DFT results

Within HISS, CaCu2O3 (Pmmn) (+3% uniaxial strain along [100]) is found to have a DOS within ~0.4 eV of EF of 0.195 states/eV per atom, a strain energy per atom of 5.592 meV/atom and a uniaxial stress σ (positive in tension) of 4.958 GPa.
In2C3P6 (Cmmm) was studied in r²SCAN, where its theoretical density equals 3.335 g/cm³, its average distance from each atom to its closest neighbor equals 1.828 angstrom, its unit-cell parameter a equals 3.661 angstrom, its b-axis lattice constant equals 19.06 angstrom, its lattice parameter c equals 6.446 angstrom and its P-site bond distance averaged over the first neighbor shell equals 1.626 angstrom.
Within rev-vdW-DF2, ScOF (Pmmn) (remark: doubtful) is found to have a hole effective mass mh* harmonically averaged over directions of 1.407 m_e.
Zr2InSe4 (P2/m) was studied in GGA-PBEsol, where its V/N equals 27.0 Å³/atom.
Within MACE-MPA-0 (machine-learned potential), Zr2MnRh (Cmmm) is found to have a shear modulus (VRH average) of 53.12 GPa, an E_VRH of 140.2 GPa, a Poisson's ratio νH in the Hill approximation of 0.320, an aggregate compressional wave velocity VP of 4.927 km/s, an aggregate shear-wave velocity VS of 2.535 km/s and an elastic-constant Debye temperature TD of 328.1 K.
SrPt4Sn (F-43m) was studied in GGA-PBEsol, where its V/N equals 18.6 Å³/atom.
TiV3In2C2 (P3m1) was studied in r²SCAN, where its DOS within ~0.2 eV of EF equals 0.606 states/eV per atom.
InAlSbAs (P3m1) was studied in QSGW, where its calculated smallest direct gap equals 0.937 eV.
C6Cl4F8N2O6 (P-1) was studied in r²SCAN, where its average high-frequency dielectric constant equals 2.261 and its static refractive index n(0) averaged over directions equals 1.504.
Nb5Ge (P-62m) was studied in MACE-MPA-0 (machine-learned potential), where its lowest zone-centre optic mode frequency (negative when imaginary) equals -32.59 cm^-1.
Within CAM-B3LYP, ordered Sn0.125Ge0.125Si0.75 (I-4) ((100) in-plane biaxial strain of +2.4%) is found to have a calculated Eg of 3.25 eV.
Within PET-OMAD-S (machine-learned potential), Ga7N3As4 (R3m) (at a pressure of 4 GPa) is found to have a V/N of 16.7 Å³/atom.
Within MS-PBEl, ordered Ge2.5Si2.5C (Cm) (+2.4% [010] uniaxial strain) is found to have a DOS within ~0.4 eV of EF of 0.097 states/eV per atom.
GdSiO (R-3m) was studied in MACE-MPA-0 (machine-learned potential), where its bulk elastic modulus equals 117 GPa.
Within LDA (VWN), GaNbO4 (Cmmm) is found to have an electron effective mass m* of 0.59 m_e.
Within HSE, GeHfO3 (Pm-3m) (at a pressure of 9 GPa) is found to have a calculated smallest direct gap of 2.867 eV.